DFT results

Boltzmann transport at a constant relaxation time (r2SCAN's bands fitted to HSE06's, with spin-orbit coupling) gives Ba4VN4 (P-1) (temperature: 600, bands: hse06) a Seebeck coefficient without doping at 600 K of -45 μV/K. Boltzmann transport at a constant relaxation time (r2SCAN's bands fitted to HSE06's, with spin-orbit coupling) gives tetradymite (Bi2Te2S) (temperature: 600, bands: hse06) a Seebeck coefficient without doping at 600 K of -90 μV/K. Boltzmann transport at a constant relaxation time (r2SCAN's bands fitted to HSE06's, with spin-orbit coupling) gives Bi4Te3Se3 (R3m, No. 160) (temperature: 600, bands: hse06) a Seebeck coefficient without doping at 600 K of -36 μV/K.